Computed values

Task: estimate the r2SCAN+rVV10 result for the Fm3̄m Pt(111)/Pnma TiSi(001) interface.
Answer: interfacial work of separation 4.89 J/m^2, shortest distance across the interface 2.24 Å and interfacial contact potential 1.87 eV

Task: estimate the r2SCAN+rVV10 result for the P6₃/mmc BN(0001)/Fm3̄m KI(100) interface.
Answer: interfacial work of separation 0.234 J/m^2, shortest distance across the interface 3.56 Å and dipole potential step across the interface -0.226 eV

Task: estimate the r2SCAN+rVV10 result for the Fm3̄m TiN(100)/Fm3̄m HoTe(100) interface.
Answer: interfacial work of separation 1.18 J/m^2, shortest distance across the interface 2.35 Å and interfacial contact potential -0.488 eV

Q: What does r2SCAN+rVV10 give for the Pm3̄m HfIr₃(111)/Pm3̄m ZrIr₃(111) interface?
A: The interfacial work of separation is 6.05 J/m^2, the shortest distance across the interface is 2.78 Å and the interfacial contact potential is 0.110 eV.

Task: estimate the r2SCAN+rVV10 result for the P3̄m1 SnSe₂(0001)/Fm3̄m CaF₂(111) interface.
Answer: interfacial work of separation 0.306 J/m^2, shortest distance across the interface 3.39 Å and dipole potential step across the interface -0.218 eV

Q: What does r2SCAN+rVV10 give for the P6₃/mmc Zr(0001)/P6̄m2 GaSe(0001) interface (remark: this method failed a lab check: work of separation)?
A: The interfacial work of separation is 1.69 J/m^2.

Task: estimate the r2SCAN+rVV10 result for the Pm3̄m ScAl₃(111)/P3̄m1 HfSe₂(0001) interface (remark: this method failed a lab check: work of separation).
Answer: interfacial work of separation 0.539 J/m^2

Q: What does r2SCAN+rVV10 give for the P6₃/mmc Dy(101̄0)/P4̄m2 Si₃Ge(110) [diamond structure (100)] interface (remark: this method failed a lab check: work of separation)?
A: The interfacial work of separation is 2.87 J/m^2.

Q: What does r2SCAN+rVV10 give for I4/mcm Nb5Si3(110) on Pm-3m ScAl3(111), fit 2?
A: The interfacial work of separation is 3.22 J/m^2, the shortest distance across the interface is 2.63 Å and the interfacial contact potential is -0.344 eV.

Q: What does r2SCAN+rVV10 give for the I4̄2d AgAlSe₂(103)/R3m MoS₂(0001) interface?
A: The interfacial work of separation is 0.255 J/m^2, the shortest distance across the interface is 2.65 Å and the dipole potential step across the interface is 0.331 eV.

Task: estimate the r2SCAN+rVV10 result for F-43m AlAs(110) on P21/m Bi2In4S9(001).
Answer: interfacial work of separation 1.17 J/m^2, shortest distance across the interface 2.27 Å and dipole potential step across the interface 0.0552 eV

Q: What does r2SCAN+rVV10 give for the R3̄m Bi(0001)/R3m InSe(0001) interface (remark: this method failed a lab check: work of separation)?
A: The interfacial work of separation is 0.254 J/m^2.